Simulation summary

formula; symmetry; case; method; remark; result
amorphous InGaZnO_x (In/Ga/Zn molar ratio 4/1/1); -; nearest metal to an H on metal at an O vacancy holding two H (charge +2); HSE06 ΔSCF on r2SCAN geometries; "not checked against measurements; a learned potential made the glass; some sites aren't minima in HSE06; some sites include a lasting rearrangement of the glass"; In 3d XPS BE shift variability between sites where the probed atom is In (1 SD, n = 6) 0.19 eV
interstitial H in non-crystalline InGaZnO4; -; mean across 7 OH sites, each with 2 In and 1 Ga next to its O, Fermi level at the bottom of the conduction band, with respect to ½H2; HSE; "a learned potential made the glass; not checked against measurements"; formation energy in charge state +1 -0.58 eV
Y-doped polar orthorhombic HfO2 (Pca2₁) with Y on 6.25% of cation sites, compensating vacancies on 1.56% of O sites, and the dopants filling adjacent cation planes normal to b in turn; -; Hf30Y2O63 periodic cell, no epitaxial constraint, relaxed lattice; GGA-PBEsol; -; "average clamped static dielectric constant 22.6; static k value along the long a-axis at fixed strain 20.0; static dielectric tensor component ε_22 at constant strain 24.2; static dielectric constant parallel to the polarization axis c at constant strain 23.7"
a-In-Ga-O (cation ratio In:Ga = 3:1); -; O atom (neighbours In at 2.12 Å (which has 5 O), In at 2.15 Å (5 O), In at 2.21 Å (5 O), In at 2.58 Å (7 O)), melt-quench model no. 5, without defects; HSE06 ΔSCF on r2SCAN geometries; "not checked against measurements; a learned potential made the glass"; ΔE_B(O 1s) with respect to the pristine-film O average -0.58 eV
H_i near the interfaces of the HfO2/SiO2/Si(001) stack; -; 4.8 Å into the amorphous HfO2 from interface 2, the first interface of SiO2 with HfO2, bonded to 1 O at charge +1, bonded to 3 Hf at charge -1, Fermi level at the VBM of Si, against H2 molecules; HISS; "one site in one model; not checked against measurements"; "defect formation energy in charge state +1 0.13 eV; defect formation energy in charge state -1 0.83 eV"
zircon (ZrSiO4); -; V_Si, net magnetization 1 μB (q = -3), 0 μB (q = -4); HISS; "one charge is never the lowest (negative U); such values missed their lab check"; "emission FWHM at 0 K for electron capture in charge state -3 0.66 eV; emission linewidth at 0 K for hole capture by the -4 charge state 0.64 eV"
monolayer PtSSe on monolayer SnS2, Se-Pt-S from the bottom, in AbC AbC stacking; -; stacking written from the bottom layer up, anion sites capitalized, lattice mismatch fully accommodated by strain; r2SCAN+rVV10; not checked against measurements; "vdW gap d_vdW (atomic plane to atomic plane) 3.090 angstrom; ΔV (top vacuum − bottom vacuum) -808.5 mV; rigid-layer shear mode frequency 16.7 cm-1; rigid-layer breathing mode frequency 26.9 cm-1; net electron gain of the top layer from the bottom layer 1.38 ×10¹² cm⁻²"
the reaction WO(C2H4)Cl3* → WOCl3* + C2H4* on W(110); -; -; harmonic transition-state theory on RPBE//rev-vdW-DF2; only an estimate, as no saddle converged; "log10 of the forward rate constant in s⁻¹ at 200 °C 3.5; log10 of the forward rate constant in s⁻¹ at 300 °C 5.2; log10 of the forward rate constant in s⁻¹ at 400 °C 6.4; log10 of the reverse rate constant in s⁻¹ at 300 °C, per site at unit coverages -4.9"
hydroxylated bixbyite In2O3(111) (3.4 bridging OH per nm²) with adsorbed MoF6; -; molecular adsorbate, areal density 0.56 nm⁻²; RPBE-D3//r2SCAN+rVV10; "not checked against measurements; at best metastable, as a reacted form is lower in r2SCAN+rVV10; a bond of the surface opens"; adsorption energy (negative if bound) -1.21 eV
hydroxylated rutile-SnO2(110) carrying 4.7 terminal OH nm⁻² and 4.7 bridging OH nm⁻²; -; reaction O-H* + In(acac)3 → O-In(acac)2* + Hacac (first ligand exchange), 1.29 nm² surface cell; HSE06-D3(BJ)//r2SCAN+rVV10; "r2SCAN+rVV10 missed its lab check on barriers; sensitive to the slab's thickness; the saddle may be that of another motion"; overall reaction barrier, maximum energy rise from any state to a subsequent state, including product desorption 0.81 eV
β-Si3N4; P6_3/m; Tc_Si, charge +1, spin 1, about Cs symmetry, nucleus: Si with 4 N at 1.71 to 1.75 Å, 2.95 Å from the atom with the most spin; HSE; -; "∫(ρ↑ − ρ↓) dV over the atom's Voronoi cell 0.010 electrons; net s-electron spin within the atom's projector augmented-wave sphere 0.004 electrons; spin-up minus spin-down p occupation in the atom's PAW sphere 0.006 electrons; d-projected spin magnetization within the atom's PAW sphere 0.002 electrons"
reaction Ni(tmeda)Cl2* → NiCl2* + tmeda* on Ni/Si-terminated NiSi(010) (axes b < a < c); -; tmeda: tetramethylethylenediamine; rev-vdW-DF2; this method puts whole depositions too far uphill; reaction energy for separately adsorbed reactants and products -0.34 eV
amorphous In-Ga-Zn oxide (In:Ga:Zn = 3:1:1); -; O atom (bonded to 2 In and 1 Ga at 1.87 to 2.03 Å), defect-free, quenched sample 7; LAK on r2SCAN geometries; "such values missed their lab check; a learned potential made the glass"; ¹⁷O QCC (C_Q) 4.86 MHz
Si(111), with one Cl on each top Si atom; -; "O atom (in C4H10AlO; bonded to C and Al) of reacted AlMe2(OiPr) (split into C4H10AlClO (with Cl from the slab, with no bond to the surface) and CH3 (on Si)), coverage 0.87 per nm²"; HSE06 ΔSCF on r2SCAN+rVV10 geometries; "its lab check passed, but had no case like this; other products may be lower"; O 1s binding energy (referenced to the vacuum level of the adsorbate-free surface, calibrated to one measured line) 536.29 eV
aqueous reaction of H3PO4 with GeF3-NHGe(OH)3 (a model cluster for the oxidised surface of germanium nitride) that breaks the Ge–N bond; -; microsolvated by 3 extra waters, 1 mol/L etchant, associative route; ωB97M-V/SMD//B3LYP-D4; "this method missed its lab check; no saddle was found, so a constrained structure stands in for it"; electronic energy ΔE of transition state 1 (hydrogen transfer and Ge–O bond formation) referenced to the free reactants -50.0 kJ/mol
amorphous In-Ga oxide (In:Ga = 1:2); -; "O atom (of a hydroxyl; neighbours Ga at 2.09 Å (which has 5 O), In at 2.23 Å (5 O), In at 2.35 Å (6 O); H at 1.007 Å; 1.01 Å from the defect) at interstitial H (charge +1; as a hydroxyl; nearest metals Ga at 2.3 Å, In at 2.4 Å, In at 2.6 Å, Ga at 2.7 Å and In at 2.9 Å), 1 eV broadening, energy scale calibrated to ZnO's measured peak"; LAK with a full core hole on r2SCAN geometries; "not checked against measurements; a learned potential made the glass"; "X-ray absorption cross-section σ at O K-edge peak 1 of 3 0.78 Mb; O K-edge absorption cross section at the 2nd of 3 peaks 0.78 Mb; photoabsorption cross-section σ at the 3rd of 3 O K-edge peaks 1.25 Mb"
Ge(111), with one F on each top Ge atom; -; "etch step (*Ge)GeF3 + Cl2(g) → *GeCl + GeClF3(g) (Cl2 breaking the last Ge-Ge back bond; once the site has reacted with 2 F2), 1.25 nm² cell"; r2SCAN+rVV10; an adsorbed atom starts beneath the surface; ZPE(separated products) − ZPE(separated reactants) 0.02 eV
Na_W substitutional defect in amorphous Ru46W28N26; -; avg. over sites; PBEsol on r2SCAN geometries; "not checked against measurements; a learned potential made the glass; only 2 sites gave a value"; substitution energy relative to bulk Na and bulk W 2.01 eV
hydroxylated monoclinic HfO2(001) surface (7.6 bridging OH/nm²); -; "Cl atom (bonded to Hf; one of 2 alike) of intact adsorbed HfCl4, adsorbed at a surface density of 0.95 × 10¹⁴ per cm²"; HSE06 ΔSCF on r2SCAN+rVV10 geometries; "not checked against measurements; partly dissociated, with a bond stretched by over 18%"; E_B(Cl 2p3/2) − E_B(Cl 2p3/2, Cl bonded to Hf in HfCl4 gas) -3.13 eV
interstitial H in amorphous In-Hf-O with an In/Hf atomic ratio of 5/1; -; simulation cell of 155 atoms, sample ID 4, Fermi level at the conduction band bottom, energies vs. ½H2; HSE; "a learned potential made the glass; the activation energy is too high, to judge by measurements on In-Ga-Zn oxides"; combined formation (lowest) and long-range migration energy, E_f + E_b, in the +1 charge state 0.19 eV
Ru2Al3; I4/mmm; Cr on Ru's site; r²SCAN; not checked against measurements; Cr impurity formation energy, referenced to bulk Cr and bulk Ru 1.30 eV
reaction of WO2Cl2 with SiH2Cl2 to form WO2(SiHCl2)Cl and HCl in the gas phase; -; -; ωB97M-V//ωB97X-D3(BJ); -; "Eckart κ(T) for the highest transition state at T = 100 °C 1.2; Eckart κ(T) for the highest transition state at T = 200 °C 1.1; Eckart κ(T) for the highest transition state at T = 300 °C 1.1; Eckart κ(T) for the highest transition state at T = 400 °C 1.1"
clean (10-10)-oriented GaN surface; -; "surface N atom (bonded to Ga, and to C of the adsorbate; 1.9 Å above the adsorbate-free surface's top heavy atom) beside reacted W(CO)6 (split into C6O5W (on Ga and N) and O (on Ga)), adsorbed at a surface density of 1.01 × 10¹⁴ per cm²"; r2SCAN ΔSCF on r2SCAN+rVV10 geometries; "its lab check passed, but had no case like this; other products may be lower"; "N 1s binding energy (referenced to the vacuum level of the adsorbate-free surface, calibrated to one measured line) 403.16 eV; XPS chemical shift of N 1s from the substrate component 1.37 eV; initial-state part of BE(N 1s) − BE(substrate N 1s) 0.64 eV; final-state (screening) contribution to the N 1s binding energy shift from the substrate line 0.73 eV"
Si4O5N2 (amorphous); -; reaction Si-N + H2 → Si-H + H-N of one molecule with one Si-N bond, at the bond giving the lowest saddle point located; rev-vdW-DF2 on r2SCAN+rVV10 geometries; "barely checked against measurements; a learned potential made the glass; probably about 0.2 eV too low, to judge by coupled cluster on molecules"; reaction barrier measured from the molecule's most stable state beside the bond 0.98 eV